DFT results

Crystal  Symmetry  Method  Result
Nb₂Ac₃N₅S₂  #139  DFT-r2SCAN  electron mass (in the ab plane) 0.11 m_e
KCeC₂O₆  #15  r2SCAN+U  electron mass (along [101]) 27 m_e
Tl₃Rb₅O  #63  DFT-r2SCAN  electron mass (along c) 0.36 m_e; electron mass (along b) 0.73 m_e; electron mass (along a) 0.83 m_e
W₂Ni₂CaSr₃O₁₂  #1  r2SCAN+U  electron mass (at 6° from [1−11]) 3.2 m_e; electron mass (at 5° from [1−1−1]) 4.4 m_e; electron mass (at 2° from [110]) 7.0 m_e
SrCaGeS4  P21/m  DFT-r2SCAN  electron mass (along b) 0.50 m_e; electron mass (at 6° from the normal to the bc plane) 1.1 m_e; electron mass (at 6° from c) 2.4 m_e
Al₂Ca₃N₄  #52  DFT-r2SCAN  electron mass (along b) 0.38 m_e; electron mass (along a) 0.46 m_e; electron mass (along c) 0.53 m_e
Rb₂Sb₂OF₁₀  #14  DFT-r2SCAN  electron mass (at 6° from [10−1]) 0.92 m_e; electron mass (across that direction) 0.84 m_e
WMgCa₂O₆  #12  DFT-r2SCAN  electron mass (along b) 0.91 m_e; electron mass (along c) 1.7 m_e; electron mass (normal to the bc plane) 44 m_e
GaCd₂AgSe₄  #8  r2SCAN+rVV10  electron mass (along b) 0.050 m_e; electron mass (at 9° from c) 0.12 m_e; electron mass (at 9° from the normal to the bc plane) 0.14 m_e
CdK₂P₂O₆  #12  DFT-r2SCAN  electron mass (at 4° from c) 0.40 m_e; electron mass (along b) 0.52 m_e; electron mass (at 4° from the normal to the bc plane) 1.7 m_e
Cr₂GeO₄F₂  #62  r2SCAN+U  electron mass (along c) 2.8 m_e; electron mass (along b) 3.1 m_e; electron mass (along a) 5.3 m_e
Mn₃ClF₅  #65  r2SCAN+U  electron mass (along b) 0.48 m_e; electron mass (along a) 0.52 m_e; electron mass (along c) 0.53 m_e
RbPbPdF6  Imma  DFT-r2SCAN  electron mass (along c) 1.3 m_e; electron mass (along a) 2.1 m_e
Ag₂BaSe₂  #141  r2SCAN+rVV10  electron mass (in the ab plane) 0.86 m_e; electron mass (along c) 0.21 m_e
SrLiP  #194  DFT-r2SCAN  electron mass (in the ab plane) 0.38 m_e; electron mass (along c) 1.1 m_e
Al₂PuCmO₆  #8  DFT-r2SCAN  electron mass (at 12° from a) 5.7 m_e; electron mass (along b) 5.9 m_e; electron mass (at 12° from the normal to the ab plane) 9.0 m_e
V₄MgO₈  #6  r2SCAN+U  electron mass (at 5° from the normal to the ab plane) 2.2 m_e; electron mass (along b) 8.7 m_e; electron mass (at 5° from a) 13 m_e
CoBiBa₂O₆  #139  r2SCAN+U  electron mass (in the ab plane) 0.44 m_e; electron mass (along c) 0.78 m_e
In₂RaPo₄  #97  r2SCAN+rVV10  electron mass (in the ab plane) 0.21 m_e; electron mass (along c) 0.22 m_e
TcAc₂LiO₆  #14  DFT-r2SCAN  electron mass (at 13° from c) 4.6 m_e; electron mass (along b) 7.3 m_e; electron mass (at 13° from the normal to the bc plane) 7.9 m_e
AlHgCs₂Br₅  #107  r2SCAN+rVV10  electron mass (in the ab plane) 1.4 m_e; electron mass (along c) 0.74 m_e
GaCaLiN₂  #14  DFT-r2SCAN  electron mass (at 3° from the normal to the bc plane) 0.26 m_e; electron mass (at 3° from c) 0.32 m_e; electron mass (along b) 0.34 m_e
K₃InAs₂O₈  #12  DFT-r2SCAN  electron mass (along b) 0.38 m_e; electron mass (along a) 0.47 m_e; electron mass (along c) 0.67 m_e
C₂O₅F₂  #92  r2SCAN+rVV10  electron mass (in the ab plane) 3.1 m_e